a stack of WS2, MoS2 and WS2 (bottom to top) in AbA CaC AbA stacking, sites lettered from the bottom, anions in capitals, strained to a common lattice by r2SCAN+rVV10 (remark: not checked against measurements) => layer 2 character of the conduction-band minimum (bottom layer = 1) 100 %, layer 3 character of the conduction-band minimum (bottom layer = 1) 0.00 %
stack of α-In2Se3-type Ga2Se3 (fourfold side up), α-In2Se3-type Ga2Se3 (fourfold side down) and α-In2Se3-type Ga2Se3 (fourfold side up) (bottom to top) in AcBbA BcCaB CbAaC stacking, stacking sequence read from the bottom up, capital letters denote anions by HSE06 on r2SCAN+rVV10 geometries (remark: not checked against measurements) => layer 2 character of the conduction-band minimum (bottom layer = 1) 44 %, layer 3 character of the conduction-band minimum (bottom layer = 1) 19 %
a 3-layer stack of WSi2N4 in AbBcBbA BcCaCcB CbBaBbC stacking, sites lettered from the bottom, anions in capitals by rev-vdW-DF2 with spin-orbit coupling (remark: not checked against measurements) => layer 2 character of the conduction-band minimum (bottom layer = 1) 50 %, layer 3 character of the conduction-band minimum (bottom layer = 1) 50 %
a 3-layer stack of WSe2 in AbA CaC AcA stacking, sites lettered from the bottom, anions in capitals by HSE06 on r2SCAN+rVV10 geometries (remark: not checked against measurements) => layer 2 character of the conduction-band minimum (bottom layer = 1) 51 %, layer 3 character of the conduction-band minimum (bottom layer = 1) 32 %
3-layer MoS2 slab with the stacking sequence AbA BcB AbA, stacking sequence read from the bottom up, capital letters denote anions by rev-vdW-DF2 with spin-orbit coupling (remark: not checked against measurements) => layer 2 character of the conduction-band minimum (bottom layer = 1) 39 %, layer 3 character of the conduction-band minimum (bottom layer = 1) 31 %
stack of MoSe2, WSe2 and WSe2 (bottom to top) in AbA BcB CbC stacking, stacking listed bottom to top, anions in uppercase, layers strained to a common in-plane lattice constant by HSE06 on r2SCAN+rVV10 geometries (remark: not checked against measurements) => layer 2 character of the conduction-band minimum (bottom layer = 1) 0.00 %, layer 3 character of the conduction-band minimum (bottom layer = 1) 0.00 %
AbbA-BccB-CaaC-stacked 3-layer GaS, stacking sequence read from the bottom up, capital letters denote anions by r2SCAN+rVV10 (remark: not checked against measurements) => layer 2 character of the conduction-band minimum (bottom layer = 1) 53 %, layer 3 character of the conduction-band minimum (bottom layer = 1) 24 %
stack of α-In2Se3-type In2S3 (fourfold side up), α-In2Se3-type In2S3 (fourfold side down) and α-In2Se3-type In2S3 (fourfold side down) (bottom to top) in AcBbA BaAcB AbBcA stacking, stacking sequence read from the bottom up, capital letters denote anions by HSE06 on r2SCAN+rVV10 geometries (remark: not checked against measurements; rough, as the gap is nearly or fully closed) => layer 2 character of the conduction-band minimum (bottom layer = 1) 48 %, layer 3 character of the conduction-band minimum (bottom layer = 1) 2 %
3-layer stack of GaSe in AbbA CaaC AbbA stacking, stacking sequence read from the bottom up, capital letters denote anions by r2SCAN+rVV10 (remark: not checked against measurements) => layer 2 character of the conduction-band minimum (bottom layer = 1) 42 %, layer 3 character of the conduction-band minimum (bottom layer = 1) 29 %
3L WS2 (AbA-BcB-CaC), stacking sequence read from the bottom up, capital letters denote anions by HSE06 on r2SCAN+rVV10 geometries (remark: not checked against measurements) => layer 2 character of the conduction-band minimum (bottom layer = 1) 0.00 %, layer 3 character of the conduction-band minimum (bottom layer = 1) 0.00 %
stack of α-In2Se3 (fourfold side down), α-In2Se3 (fourfold side down) and α-In2Se3 (fourfold side up) (bottom to top) in AbBcA BcCaB CbAaC stacking, stacking sequence read from the bottom up, capital letters denote anions by r2SCAN+rVV10 (remark: not checked against measurements; rough, as the gap is nearly or fully closed) => layer 2 character of the conduction-band minimum (bottom layer = 1) 9 %, layer 3 character of the conduction-band minimum (bottom layer = 1) 1 %
3-monolayer-thick MoSe2 film stacked as AbA CaC AbA, stacking sequence read from the bottom up, capital letters denote anions by rev-vdW-DF2 with spin-orbit coupling (remark: not checked against measurements) => layer 2 character of the conduction-band minimum (bottom layer = 1) 55 %, layer 3 character of the conduction-band minimum (bottom layer = 1) 23 %
3-layer stack of BN in Ab Ca Ab stacking, stacking sequence read from the bottom up, capital letters denote anions by HSE06 on r2SCAN+rVV10 geometries (remark: not checked against measurements) => layer 2 character of the conduction-band minimum (bottom layer = 1) 44 %, layer 3 character of the conduction-band minimum (bottom layer = 1) 28 %
AbA CaC AbA polytype of 3-layer H-MoTe2, stacking sequence read from the bottom up, capital letters denote anions by rev-vdW-DF2 with spin-orbit coupling (remark: not checked against measurements) => layer 2 character of the conduction-band minimum (bottom layer = 1) 56 %, layer 3 character of the conduction-band minimum (bottom layer = 1) 22 %
3-layer stack of MoSi2N4 in AbBcBbA BaAcAaB AbBcBbA stacking, stacking sequence read from the bottom up, capital letters denote anions by rev-vdW-DF2 with spin-orbit coupling (remark: not checked against measurements) => layer 2 character of the conduction-band minimum (bottom layer = 1) 33 %, layer 3 character of the conduction-band minimum (bottom layer = 1) 33 %
a 3-layer stack of InSe in AbbA BccB AbbA stacking, sites lettered from the bottom, anions in capitals by r2SCAN+rVV10 (remark: not checked against measurements) => layer 2 character of the conduction-band minimum (bottom layer = 1) 41 %, layer 3 character of the conduction-band minimum (bottom layer = 1) 29 %